Compound & System & Theory & Remark & Result \\
\hline
wurtzite Al$_{0.75}$Sc$_{0.25}$N alloyed with Ca and Hf at 8.33% and 8.33% of the cation sites, respectively & fully relaxed, single Al$_{28}$Sc$_{12}$Hf$_4$Ca$_4$N$_{48}$ SQS, single domain & r2SCAN+rVV10 & not checked against measurements & e$_{33}$ 2.62 C/m2; e$_{31}$ -0.74 C/m2; e$_{15}$ -0.27 C/m2; clamped-film piezoelectric coefficient e$_{31}$,f -2.53 C/m2 \\
polar orthorhombic (Pca21) ZrO2 with Sc on 6.25% of the cation sites and compensating vacancies on 1.56% of the O sites & (001) film at -1% biaxial strain, one quasi-random Zr30Sc2O63 cell, single domain, axis 1 the long one and 3 along the polarization as counted from fluorite & DFT-PBEsol & not checked against measurements & e$_{33}$ -1.04 C/m2; e$_{31}$ -0.83 C/m2; e$_{32}$ -1.64 C/m2; e$_{15}$ -0.10 C/m2; e$_{24}$ 0.83 C/m2 \\
wurtzite Al0.75Sc0.25N with B on 12.5% of the cation sites & stress-free, one quasi-random Al30Sc12B6N48 cell, single domain & DFT (LDA) & not checked against measurements & e$_{33}$ 3.16 C/m2; e$_{31}$ -0.67 C/m2; e$_{15}$ -0.22 C/m2; clamped-film piezoelectric coefficient e$_{31}$,f -2.65 C/m2 \\
polar orthorhombic (Pca21) HfO2 with Be on 3.12% of the cation sites and compensating vacancies on 1.56% of the O sites & (001) film at -2% biaxial strain, one quasi-random Hf31BeO63 cell, single domain, axis 1 the long one and 3 along the polarization as counted from fluorite & DFT (LDA) & not checked against measurements & e$_{33}$ -1.36 C/m2; e$_{31}$ -0.58 C/m2; e$_{32}$ -1.66 C/m2; e$_{15}$ 0.17 C/m2; e$_{24}$ 0.89 C/m2 \\
polar orthorhombic (Pca21) ZrO2 with Al on 18.8% of the cation sites and compensating vacancies on 4.69% of the O sites & stress-free, one quasi-random Zr26Al6O61 cell, single domain, axis 1 the long one and 3 along the polarization as counted from fluorite & DFT-PBEsol & not checked against measurements; the polar phase is strongly distorted; functionals disagree widely & e$_{33}$ -1.29 C/m2 \\
Y-doped wurtzite GaN with Y on 33.3% of cation sites & (0001) film, 0% biaxial strain, one Ga$_{32}$Y$_{16}$N$_{48}$ SQS, single-domain & DFT-r2SCAN & not checked against measurements & e$_{33}$ 1.81 C/m2; e$_{31}$ -0.67 C/m2; e$_{15}$ -0.35 C/m2; clamped-film piezoelectric coefficient e$_{31}$,f -1.64 C/m2 \\
polar orthorhombic (Pca21) HfO2 with Zr on 50% of the cation sites, with the dopants filling adjacent cation planes in turn, normal to the polar phase's c axis & stress-free, Hf16Zr16O64 cell, single domain, axis 1 the long one and 3 along the polarization as counted from fluorite & r2SCAN+rVV10 & not checked against measurements & e$_{33}$ -1.51 C/m2; e$_{31}$ -1.60 C/m2; e$_{32}$ -1.64 C/m2; e$_{15}$ -0.24 C/m2; e$_{24}$ 0.69 C/m2 \\
wurtzite AlN with Ca on 6.25% of the cation sites and compensating vacancies on 2.08% of the N sites & stress-free, one quasi-random Al45Ca3N47 cell, single domain & r2SCAN+rVV10 & not checked against measurements & e$_{33}$ 2.35 C/m2; e$_{31}$ -0.29 C/m2; e$_{15}$ -0.33 C/m2; clamped-film piezoelectric coefficient e$_{31}$,f -1.02 C/m2 \\
Sc-doped wurtzite AlN with Sc on 33.3% of cation sites & (0001) film, 0% biaxial strain, one Al$_{32}$Sc$_{16}$N$_{48}$ SQS, single-domain & DFT-r2SCAN & not checked against measurements & e$_{33}$ 2.42 C/m2; e$_{31}$ -0.72 C/m2; e$_{15}$ -0.23 C/m2; clamped-film piezoelectric coefficient e$_{31}$,f -2.21 C/m2 \\
polar orthorhombic (Pca21) Hf0.5Zr0.5O2 with Ni on 9.38% of the cation sites and compensating vacancies on 4.69% of the O sites & stress-free, one quasi-random Zr15Hf14Ni3O61 cell, single domain, axis 1 the long one and 3 along the polarization as counted from fluorite & r2SCAN+rVV10 & not checked against measurements & e$_{33}$ -1.04 C/m2; e$_{31}$ -0.24 C/m2; e$_{32}$ -0.93 C/m2; e$_{15}$ 0.08 C/m2; e$_{24}$ 0.92 C/m2 \\
ferroelectric Pca21-phase Hf$_{0.5}$Zr$_{0.5}$O$_2$ with uncompensated V_O (3.12% of O sites) & (111)-oriented film, ε = -2% (biaxial), one Hf$_{16}$Zr$_{16}$O$_{62}$ special quasirandom structure, monodomain, x1 along the long cell axis, x3 along P referenced to fluorite & DFT (LDA) & not checked against measurements & e$_{33}$ -2.59 C/m2; e$_{31}$ -0.98 C/m2; e$_{32}$ -1.63 C/m2; e$_{15}$ -0.13 C/m2; e$_{24}$ 0.75 C/m2 \\
polar orthorhombic (Pca21) HfO2 with Sr on 6.25% of the cation sites and compensating vacancies on 3.12% of the O sites & (001) film at +2% biaxial strain, one quasi-random Hf30Sr2O62 cell, single domain, axis 1 the long one and 3 along the polarization as counted from fluorite & r2SCAN+rVV10 & not checked against measurements & e$_{33}$ -1.99 C/m2; e$_{31}$ -2.71 C/m2; e$_{32}$ -2.05 C/m2; e$_{15}$ -0.72 C/m2; e$_{24}$ 0.25 C/m2 \\
w-Al$_{0.67}$Sc$_{0.33}$N:(Zn,O) with Zn substituting 8.33% of cations and O substituting 8.33% of anions & fully relaxed, single Al$_{28}$Sc$_{16}$Zn$_4$N$_{44}$O$_4$ SQS, single domain & DFT (LDA) & not checked against measurements & e$_{33}$ 3.27 C/m2; e$_{31}$ -0.85 C/m2; e$_{15}$ -0.23 C/m2; clamped-film piezoelectric coefficient e$_{31}$,f -3.45 C/m2 \\
antimony-doped ZrO$_2$ in the polar Pca2_1 phase, Sb on 12.5% of cation sites with compensating V_O on 3.12% of O sites & fully relaxed (zero stress), one Zr$_{28}$Sb$_4$O$_{62}$ SQS realization, single ferroelectric domain, Voigt axes 1 ∥ long lattice vector and 3 ∥ P counted from fluorite & DFT-PBEsol & not checked against measurements; functionals disagree widely & e$_{33}$ -1.92 C/m2 \\
polar orthorhombic (Pca21) ZrO2 with Gd on 3.12% of the cation sites, Ga on 3.12% of the cation sites and compensating vacancies on 1.56% of the O sites & stress-free, one quasi-random Zr30GdGaO63 cell, single domain, axis 1 the long one and 3 along the polarization as counted from fluorite & DFT-r2SCAN & not checked against measurements & e$_{33}$ -1.17 C/m2; e$_{31}$ -1.40 C/m2; e$_{32}$ -1.66 C/m2; e$_{15}$ -0.15 C/m2; e$_{24}$ 0.83 C/m2 \\
ZrO$_2$ (polar orthorhombic, No. 29) doped with Ga and Ta on 3.12% and 3.12% of the cation sites respectively & fully relaxed (zero stress), one Zr$_{30}$GaTaO$_{64}$ SQS realization, single ferroelectric domain, Voigt axes 1 ∥ long lattice vector and 3 ∥ P counted from fluorite & DFT (LDA) & not checked against measurements & e$_{33}$ -1.87 C/m2; e$_{31}$ -1.53 C/m2; e$_{32}$ -1.87 C/m2; e$_{15}$ -0.23 C/m2; e$_{24}$ 0.82 C/m2 \\